* Ir₄Zn₃Si (I4/mmm), neutral Ir-on-Zn antisite defect (14-fold site), relative to the pure elements, supercell of 32 atoms: LDA (remark: doubtful: it includes the strain energy of another functional's geometry) E_f 1.7 eV
* Ti2Ru (Cmcm), neutral Ru vacancy, 36-atom cell, Ti-rich: HSE06 (remark: doubtful: it includes the strain energy of another functional's geometry) E_f 1.8 eV
* CaIrNi (C2/m), neutral Ni vacancy, relative to the pure elements, supercell of 36 atoms: PET-OMat-S (machine-learned potential) E_f 1.5 eV
* RbLiBr₂ (Immm), neutral Li vacancy, relative to the pure elements, supercell of 40 atoms: PBEsol E_f 4.1 eV
* Hf2TiTe6 (P-3m1), neutral Te vacancy (site 2 of 3), 36-atom cell, from the pure elements: PET-OMat-S (machine-learned potential) (remark: doubtful: it includes the strain energy of another functional's geometry) E_f 1.8 eV
* SnGe₂Si₃N₈ (R3̄m), neutral N vacancy (next to 1 Ge and 3 Si), relative to the pure elements, supercell of 28 atoms: HSE06 (remark: doubtful: it includes the strain energy of another functional's geometry) E_f 4.1 eV
* La₂IrIn₈ (P4/mmm), neutral In-on-La antisite defect, relative to the pure elements, supercell of 33 atoms: SOGGA (remark: doubtful: it includes the strain energy of another functional's geometry) E_f 3.0 eV
* In8Te2Se3S3 (Pm), neutral S vacancy (site 2 of 3), 32-atom cell, from the pure elements: MACE-MPA-0+D3(BJ) (machine-learned potential) E_f 2.6 eV
* LaZnSi (I4̄m2), neutral La self-interstitial, relative to the pure elements, supercell of 30 atoms: PBEsol E_f 2.8 eV
* Ba₂Mg₃AlGe₄ (P4̄m2), neutral Ba self-interstitial, relative to the pure elements, supercell of 30 atoms: PBEsol E_f 3.4 eV
* α-lithium nitridovanadate, neutral Li vacancy (next to 5 Li, 4 N and 1 V), relative to the pure elements, supercell of 48 atoms: r2SCAN+D3(BJ)-ATM (remark: doubtful: it includes the strain energy of another functional's geometry) E_f 3.0 eV
* TaNb4Se2S2 (C2/m), neutral Ta-on-Se antisite, 27-atom cell, from the pure elements: HSE06 (remark: doubtful: it includes the strain energy of another functional's geometry) E_f 4.1 eV